Calculated properties

| Compound | Symmetry | observed | Functional | Result |
|---|---|---|---|---|
| CaMg5O12Te2 | P1 | - | r2SCAN meta-GGA | formation energy -2.36 eV per atom |
| SbF5 | P21 | - | r²SCAN+U | net magnetization 0.00 μB per atom |
| L21 MnPbRh2 | - | - | DFT (PBE) | volumetric mass density 11.86 g/cm^3; signed distance to the hull of all other phases (positive above) 91 meV atom⁻¹; atomisation energy per atom 4.64 eV per atom; electronic DOS g(EF) 0.49 per eV per atom |
| Ba2BeF6 | C2/c | - | r2SCAN meta-GGA | net magnetization 0.00 μB per atom |
| Se4TaW | Pmma | - | r²SCAN+rVV10 | formation energy -0.76 eV per atom |
| F5TiTl | Imma | - | r2SCAN meta-GGA | net magnetization 0.00 μB per atom |
| Li2SiTeO6 | P-31c | - | DD-r²SCANH with spin-orbit coupling | DD-r2SCANH minimum direct gap minus fundamental gap 0.12 eV |
| Br2S | I-42d | - | HSE06 hybrid DFT | calculated Eg (direct) 2.87 eV |
| OsTa | P4/mmm | - | r2SCAN meta-GGA | volumetric mass density 19.27 g/cm^3; atomisation energy per atom 8.34 eV per atom; electronic DOS g(EF) 0.80 per eV per atom |
| Cl3CuH4N | P222 | Cl3CuH4N (P21/c): density 2.42 g/cm³ | r²SCAN+rVV10 | volumetric mass density 2.39 g/cm^3; signed distance to the hull of all other phases (positive above) 46 meV atom⁻¹; atomisation energy per atom 3.16 eV per atom |
| F2Fe | C2/m | F2Fe (rutile, P42/mnm): density 4.28 g/cm³ | r²SCAN+U | volumetric mass density 4.29 g/cm^3; signed distance to the hull of all other phases (positive above) 48 meV atom⁻¹ |
| CdGeO3 | C2/c | - | DFT (PBE) | formation energy -1.43 eV per atom |